First-principles data

| crystal | space group | system | method | result | expt. |
|---|---|---|---|---|---|
| TiSe5 | Cmcm | - | rev-vdW-DF2 | volume 24.2 Å^3/atom | - |
| K2SeS2 | Cmc21 | (1 1 1) facet | r2SCAN+rVV10 | surface formation energy 0.34 J m-2 | - |
| defect chalcopyrite zinc gallium selenide | I-4 | - | DD-r2SCANH with spin-orbit coupling | DD-r2SCANH minimum direct gap minus fundamental gap 0.00 eV | - |
| Mg2CdTe3 | Imm2 | temperature: 300 | derived from AMSET without the carriers' screening of phonons (r2SCAN's bands fitted to HSE06's, with spin-orbit coupling), and from the phonons' Boltzmann equation (r2SCAN+rVV10) | maximum n-type thermoelectric figure of merit at 600 K (κL scaled from 300 K) 0.089 | - |
| Nb2PS10 | P21212 | - | r2SCAN+D4 | modulus of rigidity 11 GPa; Young's modulus 26 GPa | - |
| Nb3B4 | Immm | - | DFT-r2SCAN | calculated band gap Eg 0.00 eV | band gap 0 eV (metallic, no gap) |
| Y6TeO12 | R-3 | - | strained cells' levels (r2SCAN, without spin-orbit coupling) | conduction-band deformation potential 3.0 eV | - |
| Li4Co3Sb5O16 | Cm | - | r2SCAN+U+rVV10 | ρ 5.32 g cm⁻³; signed distance to the hull of all other phases (positive above) 75 meV atom⁻¹ | - |